First-principles data

We ran PBE+D3(BJ) on TeSe₁₁ in No. 5 and found that its incompressibility is 29 GPa.
When the point defect Sb_Te (next to 2 Se) in TeSe in No. 3 (with 16.7% antimony) is calculated with r2SCAN+D3(BJ), the computed highest occupied to lowest unoccupied eigenvalue gap is 0.000 eV.
When a 2D sheet of Bi₂Sb₂Se₃Te₃ is calculated with DFT (PBE), the IP is 5.3 eV.
When Cs2PdPt2S4 in C2/m is calculated with PET-MAD-S 1.6 (machine-learned potential), the volume is 27 A^3/atom.
When Sc3InAlGaN6 in Cm is calculated with DFT-LDA (remark: doubtful: it includes the strain energy of another functional's geometry), the formation energy per atom is -1.4 eV/atom.
When MgGeN₂ in No. 156 is calculated with DFT (PBEsol) (remark: without LO-TO splitting), the highest optical phonon frequency at Γ is 832 cm⁻¹.
We ran AM05 on the (010) face of monoclinic Ga₂S₃ in No. 9 (9.8 Å thick film) and found that its IP is 5.9 eV.
When the (112̄0) face of LiBC in No. 194 (6.9 Å thick film) is calculated with DFT (PBE), the electron affinity (EA) is 3.4 eV.
When Sb substituting for Se (site 1 of 3) in Ga4Se3S in P3m1 (under +2% of biaxial strain in the (0001) plane, 1 in 12) is calculated with PBE+D3(BJ), the a-axis length is 3.812 angstrom, the cell parameter along the c axis is 15.51 angstrom, the average bond length at the dopant site (3 nearest neighbors) is 2.604 angstrom and the relative change in mean atomic volume is -0.237 %.
When Se substituting for P in zinc-blende AlP in F-43m (1 in 27) is calculated with PET-MAD-S 1.6+D3(BJ) (machine-learned potential), the energy of substitution is -0.4 eV.
We ran DFT (PBEsol) on the (101) face of γ-SnF₂ in No. 92 (8.6 Å thick film) and found that its distance between the top and bottom atomic planes of the slab is 7.357 angstrom.
When the (100) face of body-centered tetragonal ZnO (8.3 Å thick film) is calculated with DFT (PBEsol), the γ_surf is 0.7 J/m².
When the neutral point defect Ge_Sn (next to 1 Ge and 3 Sn) in Sn₂Ge₅Si in No. 160 (32 atoms per supercell) is calculated with DFT (PBEsol), the mean radial displacement of the defect's first coordination shell (positive outward) is -0.127 angstrom and the largest host-atom relaxation distance is 0.162 angstrom.
When ZrMoS4 in P-6m2 is calculated with rev-vdW-DF2, the mean density of states in a window of roughly ±0.4 eV centred on EF is 0.186 states/eV per atom.
When MgSiN2 in P3m1 is calculated with PET-OMAD-S (machine-learned potential), the volume is 11 A^3/atom.
We ran HSEsol on the (010) face of InTe in No. 12 (4.5 Å thick film) and found that its electron affinity (EA) is 4.2 eV.